compound, symmetry, functional, result
ZnIr3La2P4, "P-4m2, No. 115", r²SCAN, total DOS at the Fermi energy calculated with SOC 0.33 per eV per atom; cohesion energy calculated with SO coupling 5.23 eV/atom
Ir2LaSi4, "Pnma, No. 62", r²SCAN, total DOS at the Fermi energy calculated with SOC 0.20 per eV per atom; cohesion energy calculated with SO coupling 5.79 eV/atom
Sn4GaNi3La2, "P-4m2, No. 115", r²SCAN, total DOS at the Fermi energy calculated with SOC 0.42 per eV per atom
Bi4SnAg3Ba2, "P-4m2, No. 115", r2SCAN+rVV10, total DOS at the Fermi energy calculated with SOC 0.24 per eV per atom
Au3RhBa7, "Cm, No. 8", r²SCAN, total DOS at the Fermi energy calculated with SOC 0.62 per eV per atom
PtIr5La8, "I-4, No. 82", r²SCAN, total DOS at the Fermi energy calculated with SOC 0.47 per eV per atom; cohesion energy calculated with SO coupling 5.65 eV/atom
Bi2Au2Pd3, "C2/m, No. 12", r²SCAN, total DOS at the Fermi energy calculated with SOC 0.35 per eV per atom
TaI2Br5, "I4mm, No. 107", r2SCAN+rVV10, total DOS at the Fermi energy calculated with SOC 0.39 per eV per atom